Within PBEsol, AuSbO2 (P21/m) is found to have a hole effective mass (harmonic mean over directions) of 1.415 m_0, a G_H of 15.43 GPa, a polycrystalline Young's modulus (Hill) of 41.82 GPa, a maximum phonon frequency at Γ (simulation cell) of 597.6 1/cm, a VRH Poisson's ratio of 0.355 and a longitudinal sound velocity v_l (polycrystalline) of 2.732 km/s.
ZrNiCuSi2 (I-4m2) (+2.4% uniaxial strain along [100], other dimensions held) was studied in SevenNet-l3i5 (machine-learned potential), where its strain energy E_s equals 5.026 meV/atom and its σ (uniaxial, tension positive) equals 4.656 GPa.
Within PBEsol, CdHe2TiF6 (Fm-3m) is found to have a K_0 of 77 GPa.
Within BLYP, AlGeO3 (P-31m) (remark: doubtful: it includes the strain energy of another functional's geometry) is found to have an E_f of -2.24 eV atom⁻¹.